{"formula": "PaZrCo2", "sg": "Amm2", "xc": "r2SCAN", "mean Bader basin volume (Pa) [Å³]": 20.7, "mean Bader basin volume (Zr) [Å³]": 14.4, "mean Bader basin volume (Co) [Å³]": 16.7}
{"formula": "Si2Se3S", "sg": "No. 8", "xc": "r²SCAN+rVV10", "mean Bader basin volume (Si) [Å³]": 7.6, "mean Bader basin volume (Se) [Å³]": 37.8, "mean Bader basin volume (S) [Å³]": 34.5}
{"formula": "Sc2SiP", "sg": "No. 63", "xc": "r2SCAN", "mean Bader basin volume (Sc) [Å³]": 11.1, "mean Bader basin volume (Si) [Å³]": 24.2, "mean Bader basin volume (P) [Å³]": 27.9}
{"formula": "Na3LaU2N6", "sg": "No. 12", "xc": "r2SCAN", "mean Bader basin volume (Na) [Å³]": 9.4, "mean Bader basin volume (La) [Å³]": 20.2, "mean Bader basin volume (U) [Å³]": 16.1, "mean Bader basin volume (N) [Å³]": 17.8}
{"formula": "ScZrZnGa", "sg": "No. 216", "xc": "r2SCAN", "mean Bader basin volume (Sc) [Å³]": 11.8, "mean Bader basin volume (Zr) [Å³]": 17.6, "mean Bader basin volume (Zn) [Å³]": 20.4, "mean Bader basin volume (Ga) [Å³]": 23.6}
{"formula": "PbZnCl4", "sg": "No. 141", "xc": "r²SCAN+rVV10", "mean Bader basin volume (Pb) [Å³]": 22.7, "mean Bader basin volume (Zn) [Å³]": 12.7, "mean Bader basin volume (Cl) [Å³]": 32.8}
{"formula": "LiGaHfBr6", "sg": "No. 163", "xc": "r²SCAN+rVV10", "mean Bader basin volume (Li) [Å³]": 3.8, "mean Bader basin volume (Ga) [Å³]": 23.3, "mean Bader basin volume (Hf) [Å³]": 12.6, "mean Bader basin volume (Br) [Å³]": 37.3}
{"formula": "Ce2NCl3", "sg": "No. 72", "xc": "r²SCAN+U", "mean Bader basin volume (Ce) [Å³]": 20.4, "mean Bader basin volume (N) [Å³]": 14.9, "mean Bader basin volume (Cl) [Å³]": 29.6}
{"formula": "Rb2HgPdI6", "sg": "No. 139", "xc": "r²SCAN+rVV10", "mean Bader basin volume (Rb) [Å³]": 33.6, "mean Bader basin volume (Hg) [Å³]": 24.3, "mean Bader basin volume (Pd) [Å³]": 18.2, "mean Bader basin volume (I) [Å³]": 48.3}
{"formula": "yttrium zirconate", "sg": "No. 4", "xc": "r2SCAN", "mean Bader basin volume (Y) [Å³]": 12.6, "mean Bader basin volume (Zr) [Å³]": 10.2, "mean Bader basin volume (O) [Å³]": 14.2}
{"formula": "AgInCr4Te8", "sg": "No. 216", "xc": "r²SCAN+rVV10", "mean Bader basin volume (Ag) [Å³]": 25.1, "mean Bader basin volume (In) [Å³]": 24.6, "mean Bader basin volume (Cr) [Å³]": 12.5, "mean Bader basin volume (Te) [Å³]": 36.0}
{"formula": "Y2Pt4InSi3", "sg": "No. 115", "xc": "r2SCAN", "mean Bader basin volume (Y) [Å³]": 15.1, "mean Bader basin volume (Pt) [Å³]": 24.0, "mean Bader basin volume (In) [Å³]": 16.6, "mean Bader basin volume (Si) [Å³]": 13.0}
{"formula": "sodium ferrate(V)", "sg": "No. 13", "xc": "r²SCAN+U", "mean Bader basin volume (Na) [Å³]": 7.8, "mean Bader basin volume (Fe) [Å³]": 6.6, "mean Bader basin volume (O) [Å³]": 14.4}
{"formula": "Y2Ni2Zn15", "sg": "No. 166", "xc": "r2SCAN", "mean Bader basin volume (Y) [Å³]": 16.2, "mean Bader basin volume (Ni) [Å³]": 14.4, "mean Bader basin volume (Zn) [Å³]": 14.9}
{"formula": "KCa(NH2)3", "sg": "P21/c", "xc": "r2SCAN", "mean Bader basin volume (K) [Å³]": 20.8, "mean Bader basin volume (Ca) [Å³]": 12.6, "mean Bader basin volume (N) [Å³]": 19.0, "mean Bader basin volume (H) [Å³]": 5.1}
{"formula": "Ca2AlVO6", "sg": "No. 14", "xc": "r2SCAN", "mean Bader basin volume (Ca) [Å³]": 10.9, "mean Bader basin volume (Al) [Å³]": 3.1, "mean Bader basin volume (V) [Å³]": 6.0, "mean Bader basin volume (O) [Å³]": 11.9}
{"formula": "RuPt", "sg": "No. 129", "xc": "r2SCAN", "mean Bader basin volume (Ru) [Å³]": 13.1, "mean Bader basin volume (Pt) [Å³]": 15.7}
{"formula": "CaRu2O6", "sg": "No. 162", "xc": "r2SCAN", "mean Bader basin volume (Ca) [Å³]": 12.4, "mean Bader basin volume (Ru) [Å³]": 9.9, "mean Bader basin volume (O) [Å³]": 13.6}
{"formula": "Sr3Ca7Ag4", "sg": "C2/m", "xc": "r2SCAN", "mean Bader basin volume (Sr) [Å³]": 26.2, "mean Bader basin volume (Ca) [Å³]": 26.2, "mean Bader basin volume (Ag) [Å³]": 58.3}
{"formula": "La2Ga6Al", "sg": "No. 164", "xc": "r2SCAN", "mean Bader basin volume (La) [Å³]": 22.7, "mean Bader basin volume (Ga) [Å³]": 21.1, "mean Bader basin volume (Al) [Å³]": 12.8}
{"formula": "BaPdSnSi2", "sg": "No. 107", "xc": "r2SCAN", "mean Bader basin volume (Ba) [Å³]": 25.1, "mean Bader basin volume (Pd) [Å³]": 22.2, "mean Bader basin volume (Sn) [Å³]": 25.6, "mean Bader basin volume (Si) [Å³]": 19.9}
{"formula": "P2-type sodium cobalt oxide", "xc": "r²SCAN+U", "mean Bader basin volume (Na) [Å³]": 7.5, "mean Bader basin volume (Co) [Å³]": 7.4, "mean Bader basin volume (O) [Å³]": 11.3}
{"formula": "Ba8Ga7", "sg": "P213", "xc": "r2SCAN", "mean Bader basin volume (Ba) [Å³]": 35.9, "mean Bader basin volume (Ga) [Å³]": 37.7}
{"formula": "Ac2PtN2", "sg": "No. 139", "xc": "r2SCAN", "mean Bader basin volume (Pt) [Å³]": 24.8, "mean Bader basin volume (Ac) [Å³]": 22.2, "mean Bader basin volume (N) [Å³]": 14.5}
{"formula": "Ni5Si", "sg": "No. 38", "xc": "r2SCAN", "mean Bader basin volume (Ni) [Å³]": 10.5, "mean Bader basin volume (Si) [Å³]": 10.6}
{"formula": "Pd5Cu2", "sg": "No. 15", "xc": "r2SCAN", "mean Bader basin volume (Pd) [Å³]": 15.2, "mean Bader basin volume (Cu) [Å³]": 11.2}
{"formula": "thallium hexafluoroantimonate", "sg": "No. 166", "xc": "r2SCAN", "mean Bader basin volume (Tl) [Å³]": 28.8, "mean Bader basin volume (Sb) [Å³]": 8.2, "mean Bader basin volume (F) [Å³]": 16.2}
{"formula": "AgGa3(BO3)4", "sg": "No. 155", "xc": "r2SCAN", "mean Bader basin volume (Ag) [Å³]": 15.1, "mean Bader basin volume (Ga) [Å³]": 6.8, "mean Bader basin volume (B) [Å³]": 1.4, "mean Bader basin volume (O) [Å³]": 12.5}
{"formula": "PmSmO2Cl2", "sg": "No. 99", "xc": "r2SCAN", "mean Bader basin volume (Pm) [Å³]": 16.4, "mean Bader basin volume (Sm) [Å³]": 16.0, "mean Bader basin volume (O) [Å³]": 12.4, "mean Bader basin volume (Cl) [Å³]": 25.5}
{"formula": "Pt5AgSi", "sg": "No. 123", "xc": "r2SCAN", "mean Bader basin volume (Pt) [Å³]": 17.7, "mean Bader basin volume (Ag) [Å³]": 13.8, "mean Bader basin volume (Si) [Å³]": 7.0}
{"formula": "Ca5Au4Ga", "sg": "P4/mmm", "xc": "r2SCAN", "mean Bader basin volume (Ca) [Å³]": 14.0, "mean Bader basin volume (Au) [Å³]": 33.3, "mean Bader basin volume (Ga) [Å³]": 33.5}
{"formula": "BaSr3Cu4", "sg": "No. 156", "xc": "r²SCAN+rVV10", "mean Bader basin volume (Ba) [Å³]": 40.1, "mean Bader basin volume (Sr) [Å³]": 36.2, "mean Bader basin volume (Cu) [Å³]": 26.1}